{"formula": "bare TiN(100) surface", "case": "reaction NiCp2 → Ni(C5H5)* + C5H5* (NiCp2 = bis(cyclopentadienyl)nickel), 1.16 nm² cell, gas at 10 Pa", "xc": "transition-state theory on rev-vdW-DF2//r2SCAN+rVV10", "remark": "this method missed its lab check on sticking probabilities; from a constrained structure, not a true saddle; the adsorbed molecule has a nearly broken bond; with estimated vibrations", "log10(net TOF / s⁻¹) at 150 °C, without competing reactions": 4.3, "log10(net TOF / s⁻¹) at 250 °C, without competing reactions": 4.2, "log10(net TOF / s⁻¹) at 350 °C, without competing reactions": 4.2, "log10(net TOF / s⁻¹) at 450 °C, without competing reactions": 4.2}
{"formula": "amorphous HfO2 with 6.7 OH per nm²", "case": "reaction O-H* + ZrCp(NMe2)3 → O-Zr(C5H5)(NMe2)2* + HNMe2 (ZrCp(NMe2)3 = (cyclopentadienyl)tris(dimethylamido)zirconium) at a full inhibitor layer of (dimethylamino)trimethylsilane (bound by SiMe3(NMe2) + H* → SiC3H9* + C2H7N; 2.5 per nm²), 1.19 nm² cell, gas at 10 Pa", "xc": "transition-state theory on HSE06-D3(BJ)//r2SCAN+rVV10", "remark": "not checked against measurements; a surface atom is drawn up, over an unknown barrier; an unconfirmed saddle; one patch of a glass that a learned potential made; other bonds change too; with estimated vibrations", "log10(net TOF / s⁻¹) at 150 °C, without competing reactions": -21.6, "log10(net TOF / s⁻¹) at 250 °C, without competing reactions": -18.5, "log10(net TOF / s⁻¹) at 350 °C, without competing reactions": -16.4}
{"formula": "amorphous SiO2 film surface with an areal OH density of 4.1/nm²", "case": "bis(N,N'-diisopropylacetamidinato)cobalt adsorbed on a full inhibitor layer of (dimethylamino)trimethylsilane (bound by SiMe3(NMe2) + H* → SiC3H9* + C2H7N; 2.8 per nm²), less one molecule per cell,, 1.45 nm² cell, gas at 10 Pa", "xc": "transition-state theory on HSE06-D3(BJ)//r2SCAN+rVV10", "remark": "not checked against measurements; one patch of a glass that a learned potential made; the slab has a lower form; with estimated vibrations", "log10 of the equilibrium fractional coverage by the intact molecule at 250 °C, ignoring reactions": -8.8}
{"formula": "clean (110) surface of tungsten", "case": "reaction [C5H7O2]* + WF6 → F* + [C5H7O2]WF5* at a full inhibitor layer of acetylacetone (enol) (bound by Hacac → C5H7O2* + ½ H2; 2.7 per nm²), 1.48 nm² cell", "xc": "r2SCAN+rVV10", "Bader charge on the reacting O atom in the transition state [e]": -1.17, "Bader charge on the reacting F atom in the transition state [e]": -0.73}
{"formula": "clean (111) surface of copper", "case": "reaction Hf(NMe2)4 → Hf(NMe2)3* + NMe2* (Hf(NMe2)4 = tetrakis(dimethylamido)hafnium) at a full inhibitor layer of isopropanol (bound by iPrOH → C3H7O* + ½ H2; 3.4 per nm²), 1.48 nm² cell, gas at 10 Pa", "xc": "transition-state theory on rev-vdW-DF2//r2SCAN+rVV10", "remark": "not checked against measurements; from a constrained structure, not a true saddle; the inhibitors move aside, over an unknown barrier; with estimated vibrations", "log10 k_fwd (k_fwd in s⁻¹, adsorbed reactant) at 250 °C": -12.5}
{"formula": "clean (0001) surface of ruthenium", "case": "reaction [C8H17S]* + Hf(NMe2)4 → NMe2* + [C8H17S]Hf(NMe2)3 (Hf(NMe2)4 = tetrakis(dimethylamido)hafnium) at a full inhibitor layer of 1-octanethiol (bound by OctSH → C8H17S* + ½ H2; 5.7 per nm²), less one molecule per cell,, 1.57 nm² cell, gas at 10 Pa", "xc": "transition-state theory on optB88-vdW//r2SCAN+rVV10", "remark": "not checked against measurements; from a constrained structure, not a true saddle; the reference layer relaxed to a lower form; with estimated vibrations", "log10 k_fwd (k_fwd in s⁻¹, adsorbed reactant) at 250 °C": -37.8}